Calculations on an O atom (bonded to 1 Ga and 3 Zn; 2.74 Å from the defect) at an O vacancy holding one H (charge +1; as H on metal; the missing O was bonded to 1 In, 1 Ga and 1 Zn; nearest metals Ga at 1.7 Å, Zn at 2.1 Å, In at 2.3 Å, Zn at 2.8 Å and Zn at 3.0 Å) in glassy InGaZnO₄ with HSE06 on r2SCAN geometries (remark: such values missed their lab check; a learned potential made the glass) yield an oxygen-17 quadrupolar coupling C_Q of -2.80 MHz.